Task: estimate the scalar-relativistic PBE0 result for an isolated pair of neutral F and Ru atoms (lowest electronic state found, relative to the separate atoms) (remark: not checked against measurements).
Answer: interaction energy ΔE_int at 0.2 Å 7507.2 eV, interaction energy ΔE_int at 0.25 Å 4664.2 eV, interaction energy ΔE_int at 0.3 Å 3033.7 eV, interaction energy ΔE_int at 0.35 Å 2065.4 eV, interaction energy ΔE_int at 0.4 Å 1465.0 eV and interaction energy ΔE_int at 0.45 Å 1070.3 eV